Calculated properties

According to HSE06-D3(BJ)//r²SCAN+rVV10, the reaction Zn* + 2 F* + SiH4(g) → Zn vacancy + ZnHF(g) + SiH3F(g) at a top Zn atom (originally bonded to 5 F) on ZnF₂(110) (1.65 nm² cell) (remark: r2SCAN+rVV10 missed its lab check on which materials etch) has an overall reaction energy per atom removed of 2.74 eV. At the rev-vdW-DF2//r²SCAN+rVV10 level, the reaction Al* + 3 F* + 2 Ga(NMe2)3(g) → Al vacancy + AlF(NMe2)2(g) + 2 GaF(NMe2)2(g) at a top Al atom (originally bonded to 3 F and 3 O) on surface-fluorinated α-Al₂O₃(0001), 10.2 F nm⁻² (in a rebuilt form of the surface, 1.37 nm² cell) (remark: r2SCAN+rVV10 missed its lab check on which materials etch; the starting site has a lower form; the surface has many rebuilt forms, and lower ones may exist) shows an overall reaction energy per atom removed of 4.55 eV. At the RPBE//r²SCAN+rVV10 level, the reaction Al* + 3 F* + 3 Zn(C2H5)2(g) → Al vacancy + Al(C2H5)3(g) + 3 ZnF(C2H5)(g) at a top Al atom (originally bonded to 4 F and 2 O) on amorphous-phase AlOF (in a rebuilt form of the surface, 1.39 nm² cell) (remark: r2SCAN+rVV10 missed its lab check on which materials etch; one site of one small amorphous model) shows an overall reaction energy per atom removed of 5.19 eV. According to r²SCAN+rVV10, the reaction Zn* + 2 F* + 2 HBr(g) → Zn vacancy + ZnBr2(g) + 2 HF(g) at a top Zn atom (originally bonded to 4 F and 1 O) on fluorinated wurtzite ZnO(101̄0) with 11.9 F/nm² (1.34 nm² cell) (remark: this method missed its lab check on which materials etch; the surface is metastable, as it has a lower form) has an overall reaction energy per atom removed of 1.11 eV. At the RPBE//r²SCAN+rVV10 level, the reaction Sc* + 3 F* + 2 Sn(acac)2(g) → Sc vacancy + ScF(acac)2(g) + 2 SnF(acac)(g) at a top Sc atom (originally bonded to 5 F) on ScF3(100) at its fivefold site (1.62 nm² cell) (remark: r2SCAN+rVV10 missed its lab check on which materials etch; the vacancy's form may be peculiar to r2SCAN+rVV10) shows an overall reaction energy per atom removed of 2.84 eV. According to r²SCAN+rVV10, the etch reaction AlF3(s) + 2 pyridine(g) → AlF3(py)2(g) (py = pyridine) of AlF₃ (bulk) (R-3c) has an overall reaction energy per atom removed of 0.53 eV. According to HSE06-D3(BJ)//r²SCAN+rVV10, the reaction Ga* + 3 F* + SiCl4(g) → Ga vacancy + GaF2Cl(g) + SiFCl3(g) at a top Ga atom (originally bonded to 5 F) on fivefold site of GaF₃(011̄2) (2.01 nm² cell) (remark: r2SCAN+rVV10 missed its lab check on which materials etch) has an overall reaction energy per atom removed of 3.32 eV. At the RPBE//r²SCAN+rVV10 level, the etch reaction LaF3(s) + 3 HNMe2(g) → La(NMe2)3(g) + 3 HF(g) of bulk LaF3 (P-3c1) (remark: only r2SCAN+rVV10 has a lab check's verdict) shows an overall reaction energy per atom removed of 7.15 eV. At the RPBE//r²SCAN+rVV10 level, the etch reaction ZnCl2(s) + Hacac(g) → ZnCl(acac)(g) + HCl(g) of ZnCl₂ (bulk) (Pna21) (remark: only r2SCAN+rVV10 has a lab check's verdict) shows an overall reaction energy per atom removed of 0.75 eV. According to rev-vdW-DF2//r²SCAN+rVV10, the reaction Zr* + 4 F* + 2 Al(CH3)3(g) → Zr vacancy + ZrF2(CH3)2(g) + 2 AlF(CH3)2(g) at a top Zr atom (originally bonded to 6 F) on β-ZrF₄(1̄11) surface (1.80 nm² cell) (remark: r2SCAN+rVV10 missed its lab check on which materials etch) has an overall reaction energy per atom removed of 2.59 eV. At the rev-vdW-DF2//r²SCAN+rVV10 level, the reaction Zr* + 4 F* + 3 C2H6(g) → Zr vacancy + ZrF(C2H5)3(g) + 3 HF(g) at a top Zr atom (originally bonded to 6 F) on β-ZrF₄(100) surface (1.54 nm² cell) (remark: r2SCAN+rVV10 missed its lab check on which materials etch) shows an overall reaction energy per atom removed of 10.02 eV. According to ωB97M-V//r²SCAN+rVV10, the reaction Hf* + 4 F* + 2 CH4(g) → Hf vacancy + HfF2(CH3)2(g) + 2 HF(g) at a top Hf atom (originally bonded to 6 F) on amorphous-phase HfF₄ (1.39 nm² cell) (remark: r2SCAN+rVV10 missed its lab check on which materials etch; one site of one small amorphous model) has an overall reaction energy per atom removed of 7.61 eV.